formula & symmetry & case & theory & remark & result \\
\hline
Au4Ag3 & I4/mmm & - & DFT-r2SCAN & - & formation energy per atom -0.04 eV per atom \\
Zr2CN & R-3m & - & DFT-PBEsol & - & a 3.265 Å; length of lattice vector c 15.99 Å; density ρ 7.037 g/cm³; average nearest-neighbor distance ⟨d_NN⟩ 2.306 Å \\
Zr5VN6 & P-3m1 & - & rMS-RPBEl & not the ground state; doubtful & mean atomic volume 11.5 Å³/atom \\
Ru3Ga & Fm-3m & on the lattice of Fe3Ga & DFT-PBEsol & - & density of states within about 0.2 eV of the Fermi energy 1.048 states/eV per atom; average v_F 2.347 10⁵ m/s \\